Simulation summary

Crystal & Case & Theory & Remark & O 1s BE shift (initial state only) vs. mean O BE of the defect-free film [eV] & Initial-state ΔBE(O 1s) vs. the same atom without the defect [eV] \\
\hline
low-density a-InGaZnO₄ (ρ = 5.53 g/cm³) & O atom (bonded to 2 Ga and 1 Zn; 2.46 Å from the defect) at an O vacancy holding one H (charge -1; as H on metal; the missing O was bonded to 2 In and 1 Ga; nearest metals In at 1.4 Å, In at 2.1 Å, Ga at 2.7 Å, Ga at 3.2 Å and Zn at 3.2 Å) & r2SCAN & not checked against measurements; a learned potential made the glass; it may ionize in a larger cell; metals trap two of the electrons, and in HSE06 such forms are almost never as stable as charge +1; without the cell's charged background, about 0.2 eV higher per unit of positive charge; with the core hole its sign may differ & -0.53 & -0.04 \\